Pt4Br5F11 (#1) / r²SCAN+rVV10 / formation energy: -1.12 eV/atom